First-principles data

LAK on r2SCAN geometries predicts that an O atom (bonded to 1 In and 2 Zn; 3.92 Å from the defect) at an O vacancy holding two H (charge +2; as one H on metal and a hydroxyl; the missing O was bonded to 2 In and 1 Ga; nearest metals Ga at 1.7 Å, In at 2.0 Å, In at 2.3 Å, In at 3.6 Å and Zn at 4.6 Å) in amorphous InGaZnO4 of low density (4.75 g/cm³) (remark: such values missed their lab check; a learned potential made the glass) has a ¹⁷O NMR quadrupolar coupling parameter C_Q of 4.22 MHz. PBE0-D3(BJ)/SMD//B3LYP-D4 with no outer waters gives the half-cell reaction [VOF(H2O)4]⁺ + H⁺ + e⁻ → [VF(OH)(H2O)4]⁺ in water (remark: the same calculation in ωB97M-V/SMD missed its lab check; the method's mean absolute error on like measurements is 0.38 V) a standard reduction potential E° versus the standard hydrogen electrode of 0.54 V. RPBE//r2SCAN+rVV10 gives the etch step *AlI2 + *I → AlI3(g) (the Al is an adatom, and takes I from the terrace) on Al(111) with 3.6 I per nm² on its terrace (1.10 nm² cell) (remark: not checked against measurements; another form of the site takes a further ligand with no barrier) an energy barrier of 0.00 eV, an activation energy of the reverse reaction, measured from the adsorbed products of 0.25 eV and an effective barrier including desorption, defined as the largest rise from any state to a later state of 0.21 eV. HSE06 (relaxed in HSE06) predicts that self-trapped holes (a peroxide at charge +2) in amorphous In-Ga-Zn oxide (In:Ga:Zn = 4:1:1) (on atoms within a few Å of an O site at the top of the valence band, originally bonded to Zn at 1.92 Å, Zn at 1.92 Å, In at 2.04 Å, Fermi level at the conduction band minimum, against the perfect film) (remark: a learned potential made the glass; not checked against measurements, and a related check on crystals missed; one site in one model; includes a lasting rearrangement of the glass) has an E_form, charge state +1 of 1.60 eV. DFT-r2SCAN predicts that polar orthorhombic (Pca21) Hf0.5Zr0.5O2 with Ce on 6.25% of the cation sites ((001) film at -1% biaxial strain, one quasi-random Hf15Zr15Ce2O64 cell, uniform polarization reversal with oxygen crossing the cation planes, through Pbcm) (remark: the same calculation in r2SCAN+rVV10 missed its lab check; real films switch at far lower fields) has an intrinsic switching field from the maximum slope of the energy path, forward of 17.4 MV/cm and a backward intrinsic coercive field (maximum-slope estimate from the switching path) of 17.5 MV/cm. RPBE//rev-vdW-DF2 predicts that the reaction Si(CH3)(N(CH3)2)* → N(CH3)2* + SiCH3* on Mo(110) has an activation energy from the adsorbed reactant of 0.24 eV. DD-PBE0 on HSE06 geometries predicts that an Au_Si-N_Si pair in c-Si (charge -1, spin 1/2, about Cs symmetry, nucleus: Si with 4 Si at 2.36 to 2.37 Å, 5.9 Å from the atom with the most spin, mean of 2 alike) (remark: the isotropic part lacks core polarization) has an isotropic part of the ²⁹Si hyperfine tensor of -31.5 MHz and a b(²⁹Si) (A∥ = a + 2b) of -4.01 MHz. ωB97M-V//ωB97X-D3(BJ) predicts that the formation of the VBr2⁺/O⁻ ion pair in electron collisions with free VOBr2 molecules (remark: not checked against measurements; unsure, as CCSD(T) disagrees) has a thermochemical threshold E_th(0 K) of 12.99 eV. ωB97M-V/C-PCM//B3LYP-D4 predicts that the aqueous cleavage of the Ge-H bond of GeH(SiH3)(OH)-H (a cluster model of SiGe) by F⁻ (3 further explicit waters, etchant at 1 mol/L, associative path) (remark: this method missed its lab check; the change with temperature is unreliable; rough, as its top isn't a saddle; ωB97M-V's barriers for Ge and SiGe are far above those from measured etch rates) has a decadic logarithm of the Eyring–Polanyi rate per bond in s⁻¹ at 80 °C with etchant at 1 mol dm⁻³ of -9.8. HSE06 + Boltzmann transport with a constant mean free path gives MoBe12 intermetallic [I4/mmm, No. 139] (r²SCAN geometry) (remark: the same calculation in r2SCAN missed its lab check; the mean Hall coefficient's sign depends on the scattering that is assumed) an ordinary Hall coefficient R_0 at 295 K in a weak field parallel to a (negative for electron-like carriers) of -1.22 ×10⁻¹⁰ m³/C, a weak-field ordinary Hall constant at 295 K for a c-axis field (positive if hole-like) of -3.10 ×10⁻¹⁰ m³/C and an ordinary Hall effect (OHE) coefficient averaged over orientations at 295 K (weak field, negative for electrons) of -1.84 ×10⁻¹⁰ m³/C. B2GP-PLYP-D3(BJ)//ωB97X-D3(BJ) gives dissociative electron attachment to gas-phase RhCl(PF3)2 yielding Cl⁻ and Rh(PF3)2 (remark: not checked against measurements) a thermochemical threshold E_th(0 K) of 0.19 eV. harmonic transition-state theory on r2SCAN+rVV10//rev-vdW-DF2 predicts that C2H2* dissociation to CHC* + H* at the (0001) surface of cobalt (remark: the same calculation in rev-vdW-DF2 missed its lab check on barriers) has a decadic logarithm of the forward rate coefficient in s⁻¹ at 200 °C of 2.3, a decadic logarithm of the forward rate coefficient in s⁻¹ at 300 °C of 4.3, a decadic logarithm of the forward rate coefficient in s⁻¹ at 400 °C of 5.7, a 300 °C reverse rate constant per site at unit coverages, log10(k/s⁻¹) of 6.2 and a reactive sticking coefficient at 300 °C (log10) of 0.0.